Calculated properties

compound	system	functional	remark	electron-impact TICS at 70 eV [Å²]	electron-impact TICS at 100 eV [Å²]	electron-impact TICS at 200 eV [Å²]	electron-impact TICS at 500 eV [Å²]	electron-impact TICS at 1000 eV [Å²]
gaseous PhOMe	name: anisole	binary-encounter-Bethe (BEB) theory on G0W0 levels//ωB97X-D3(BJ)	not checked against measurements	18.6	18.1	14.5	8.54	5.19
gaseous TaF3Cl	name: chlorotrifluorotantalum	binary-encounter-Bethe (BEB) theory on G0W0 levels//ωB97X-D3(BJ)	not checked against measurements	10.5	10.7	9.26	5.84	3.65
gaseous Ge(hmds)2	name: bis(bis(trimethylsilyl)amido)germanium	binary-encounter-Bethe (BEB) theory on G0W0 levels//ωB97X-D3(BJ)	not checked against measurements	61.3	58.5	45.0	25.7	15.4
gaseous MoO2Cl	name: chlorodioxomolybdenum	binary-encounter-Bethe (BEB) theory on G0W0 levels//ωB97X-D3(BJ)	not checked against measurements	10.5	10.5	8.74	5.32	3.28
gaseous RuH2(CO)	name: carbonyldihydridoruthenium	binary-encounter-Bethe (BEB) theory on G0W0 levels//ωB97X-D3(BJ)	not checked against measurements	11.0	10.8	8.76	5.27	3.23
gaseous Si(SiCl3)Cl2	name: dichloro(trichlorosilyl)silicon	binary-encounter-Bethe (BEB) theory on G0W0 levels//ωB97X-D3(BJ)	not checked against measurements	22.5	21.4	16.2	9.19	5.48
gaseous Pt(CO)4	name: tetracarbonylplatinum	binary-encounter-Bethe (BEB) theory on G0W0 levels//ωB97X-D3(BJ)	not checked against measurements	17.9	18.1	15.3	9.44	5.85
gaseous SnMe3(NHtBu)	name: (tert-butylamido)trimethyltin	binary-encounter-Bethe (BEB) theory on G0W0 levels//ωB97X-D3(BJ)	not checked against measurements	28.7	27.5	21.4	12.3	7.39
gaseous MoCl4Br	name: bromotetrachloromolybdenum	binary-encounter-Bethe (BEB) theory on G0W0 levels//ωB97X-D3(BJ)	not checked against measurements	22.8	21.7	16.7	9.55	5.73
gaseous AlH3(PMe3)	name: trihydrido(trimethylphosphine)aluminium	binary-encounter-Bethe (BEB) theory on G0W0 levels//ωB97X-D3(BJ)	not checked against measurements	17.7	16.6	12.6	7.09	4.23
gaseous GaBr3(NCMe)	name: (acetonitrile)tribromogallium	binary-encounter-Bethe (BEB) theory on G0W0 levels//ωB97X-D3(BJ)	not checked against measurements	22.2	21.1	16.4	9.60	5.86
gaseous Co(SiCl3)(CO)	name: carbonyl(trichlorosilyl)cobalt	binary-encounter-Bethe (BEB) theory on G0W0 levels//ωB97X-D3(BJ)	not checked against measurements	20.3	19.8	16.0	9.73	6.00
gaseous InH2I	name: dihydridoiodoindium	binary-encounter-Bethe (BEB) theory on G0W0 levels//ωB97X-D3(BJ)	not checked against measurements	10.8	10.0	7.68	4.47	2.72
gaseous MgCp(vinyl)	name: (cyclopentadienyl)(vinyl)magnesium	binary-encounter-Bethe (BEB) theory on G0W0 levels//ωB97X-D3(BJ)	not checked against measurements	20.2	19.3	14.9	8.56	5.14
gaseous AsH2(SiMe3)	name: (trimethylsilyl)arsine	binary-encounter-Bethe (BEB) theory on G0W0 levels//ωB97X-D3(BJ)	not checked against measurements	18.4	17.3	13.1	7.35	4.38
gaseous Co(SiH3)(CO)3	name: tricarbonyl(silyl)cobalt	binary-encounter-Bethe (BEB) theory on G0W0 levels//ωB97X-D3(BJ)	not checked against measurements	16.6	16.9	14.7	9.39	5.90
gaseous GeF(hmds)	name: (bis(trimethylsilyl)amido)fluorogermanium	binary-encounter-Bethe (BEB) theory on G0W0 levels//ωB97X-D3(BJ)	not checked against measurements	32.3	31.2	24.4	14.2	8.55
gaseous GeH3(NEt2)	name: (diethylamino)germane	binary-encounter-Bethe (BEB) theory on G0W0 levels//ωB97X-D3(BJ)	not checked against measurements	19.0	18.3	14.2	8.19	4.92
gaseous Ru(allyl)Cl(CO)3	name: (allyl)tricarbonylchlororuthenium	binary-encounter-Bethe (BEB) theory on G0W0 levels//ωB97X-D3(BJ)	not checked against measurements	26.1	25.7	21.0	12.6	7.70
gaseous FeCl2(CO)	name: carbonyldichloroiron	binary-encounter-Bethe (BEB) theory on G0W0 levels//ωB97X-D3(BJ)	not checked against measurements	12.8	12.7	10.6	6.52	4.05
gaseous Zn(NHMe)2	name: bis(methylamido)zinc	binary-encounter-Bethe (BEB) theory on G0W0 levels//ωB97X-D3(BJ)	not checked against measurements	14.3	14.3	12.0	7.50	4.72
gaseous Te(NMe2)(OH)	name: (dimethylamido)(hydroxo)tellurium	binary-encounter-Bethe (BEB) theory on G0W0 levels//ωB97X-D3(BJ)	not checked against measurements	15.8	15.2	11.9	6.91	4.17
gaseous GeH(OH)	name: hydrido(hydroxo)germanium	binary-encounter-Bethe (BEB) theory on G0W0 levels//ωB97X-D3(BJ)	not checked against measurements	6.11	5.85	4.57	2.65	1.60
gaseous Si(OMe)3(dmae)	name: (2-dimethylaminoethoxy)trimethoxysilane	binary-encounter-Bethe (BEB) theory on G0W0 levels//ωB97X-D3(BJ)	not checked against measurements	32.9	32.6	26.4	15.8	9.63